DFT results

r²SCAN gives elpasolite F6GaKRb2 (space group Fm-3m) (remark: has imaginary modes) an ion-clamped dielectric constant of 2.05, an index of refraction of 1.43, a linear birefringence of 0.000, a below-gap reflectance of 0.031, an electronic part of the polarisability (αel) of 10.5 Å³ per formula unit and a maximum polar LO phonon wavenumber of 540 cm^-1.